Calculated properties

| crystal | space group | method | result |
|---|---|---|---|
| Hf4 In3 N3 Sc2 | C2/c | r²SCAN | ΔEf -1.2 eV per atom |
| Bi3 Sb1 Te2 Y6 | C2/m | r2SCAN+rVV10 | shear modulus 38.4 GPa; modulus of elasticity in tension 95.9 GPa; Poisson's ratio (μ) 0.25; density 7.05 g/cm^3; B 63.6 GPa; universal elastic anisotropy index 1.3 |